Computed values

α-cristobalite SiO2(101) surface with a single-silanol density of 4.9 nm⁻², reaction O-H* + MgCp2 → O-Mg(C5H5)* + CpH (first ligand exchange), periodic surface cell, 1.63 nm² by transition-state theory on r²SCAN+rVV10 (remark: this method missed its lab check on barriers; the products lie above the transition state) → log10 of the rate coefficient in s⁻¹ for crossing the barrier out of the adsorbed state at 100 °C 9.3, log10 of the rate coefficient in s⁻¹ for crossing the barrier out of the adsorbed state at 200 °C 10.0, log10 of the rate coefficient in s⁻¹ for crossing the barrier out of the adsorbed state at 300 °C 10.4, log10 of the rate coefficient in s⁻¹ for crossing the barrier out of the adsorbed state at 400 °C 10.8
fluorinated anatase TiO2(101) at 10.3 F/nm², ligand transfer F* + Si(CH3)4 → CH3* + SiF(CH3)3, which hands CH3 to a top Ti atom (originally bonded to 4 O and 2 F), 1.16 nm^2 surface supercell by transition-state theory on rev-vdW-DF2//r²SCAN+rVV10 (remark: r2SCAN+rVV10 missed its lab check on barriers) → log10 of the unimolecular rate constant in s⁻¹ at 150 °C, adsorbed state to transition state -11.9, log10 of the unimolecular rate constant in s⁻¹ at 250 °C, adsorbed state to transition state -7.4, log10 of the unimolecular rate constant in s⁻¹ at 350 °C, adsorbed state to transition state -4.3